Computed values

## N1 Zn1 Zr2 (space group P6₃/mmc, no. 194), neutral N vacancy defect (v_N), 32-atom cell, from the pure elements
r2SCAN results
formation energy: 4.6 eV

## Ge5 Se2 Te3 (space group Cm, no. 8), neutral Ge vacancy defect (v_Ge) (site 5 of 5), 30-atom cell, from the pure elements
PBEsol results
formation energy: 0.6 eV

## Mg3 S4 Se2 Zn3 (space group Cm, no. 8), neutral Zn vacancy defect (v_Zn) (site 2 of 3), 36-atom cell, from the pure elements
mBEEF results
remark: doubtful: it includes the strain energy of another functional's geometry
formation energy: 3.9 eV

## RbKAgP (space group Amm2), neutral Ag-on-Rb antisite, 32-atom cell, from the pure elements
HSE06 results
remark: doubtful: it includes the strain energy of another functional's geometry
formation energy: 1.1 eV

## As3 Ga3 In1 Sb1 (space group Pm, no. 6), neutral As vacancy defect (v_As) (next to 3 Ga and 1 In), 32-atom cell, from the pure elements
rVV10 results
remark: doubtful: it includes the strain energy of another functional's geometry
formation energy: 1.9 eV

## Bi1 Hf2 Pt9 (space group P4/mmm, no. 123), neutral Pt vacancy defect (v_Pt) (site 2 of 4), 24-atom cell, from the pure elements
MACE-MPA-0 (machine-learned potential) results
formation energy: 2.0 eV

## SrLaTi2O6 (space group I-42m), neutral Ti vacancy, 40-atom cell, from the pure elements
PET-MAD-S 1.6 (machine-learned potential) results
formation energy: 3.5 eV

## Al5 In1 N5 P1 (space group P3m1, no. 156), neutral O interstitial (Oᵢ), 48-atom cell, from the pure elements
PBEsol results
formation energy: -2.1 eV

## GaB3N2P2 (space group Cm), neutral P vacancy (next to 2 B), 32-atom cell, from the pure elements
HSE06 results
remark: doubtful: it includes the strain energy of another functional's geometry
formation energy: 1.6 eV

## Al4 Ca2 Ga3 Mg1 (space group P4̄m2, no. 115), neutral Ca vacancy defect (v_Ca), 30-atom cell, from the pure elements
LDA results
remark: doubtful: it includes the strain energy of another functional's geometry
formation energy: 2.7 eV

## Hf1 In1 Rh1 Ru1 (space group F4̄3m, no. 216), neutral Ru antisite on the Hf site (Ru_Hf), 32-atom cell, from the pure elements
optB88-vdW results
remark: doubtful: it includes the strain energy of another functional's geometry
formation energy: 3.8 eV

## Ag3 Al3 Co1 (space group R3m, no. 160), neutral Ag vacancy defect (v_Ag) (site 1 of 3), 28-atom cell, from the pure elements
LDA results
remark: doubtful: it includes the strain energy of another functional's geometry
formation energy: 0.9 eV

## Ca1 H1 K3 O8 P2 (space group C2/m, no. 12), neutral He interstitial (Heᵢ), 30-atom cell, from the pure elements
HSE06 results
formation energy: 0.3 eV

## Al3 As1 Ga5 Sb7 (space group Pmm2, no. 25), neutral Ga antisite on the Al site (Ga_Al) (site 2 of 3), 32-atom cell, from the pure elements
HSE06 results
remark: doubtful: it includes the strain energy of another functional's geometry
formation energy: 0.1 eV

## Ca2 Co1 Pt3 Si4 (space group P4̄m2, no. 115), neutral Si vacancy defect (v_Si) (site 2 of 3), 30-atom cell, from the pure elements
r2SCAN results
formation energy: 1.2 eV

## Mo3 Ni2 O8 (space group P6₃mc, no. 186), neutral Mo vacancy defect (v_Mo), 26-atom cell, from the pure elements
LDA results
remark: doubtful: it includes the strain energy of another functional's geometry
formation energy: 5.4 eV